At the HSE06 level, the (Nb_{Hf} + N_{i}) complex in monoclinic hafnium dioxide in P2_1/c, monoclinic (charge -1, spin 1/2, about C1 symmetry, nucleus: Nb with 7 O at 2.00 to 2.33 Å and 1 N at 2.10 Å, part of the defect and with the most spin) (remark: transition-metal guests' couplings missed their lab check; this charge is never the stable one; the orbital term is left out, and may be large) shows an anisotropic hyperfine constant b of ⁹³Nb (A∥ = a + 2b) of -91.1 MHz.
According to HSE06, the (Hf_{Zr} + Nb_{Zr}) complex in monoclinic zirconium oxide (charge -1, spin 1, about C1 symmetry, nucleus: Nb with 7 O at 2.11 to 2.28 Å, part of the defect and with the most spin) (remark: transition-metal guests' couplings missed their lab check; the orbital term is left out, and may be large) has an anisotropic hyperfine constant b of ⁹³Nb (A∥ = a + 2b) of 25.2 MHz.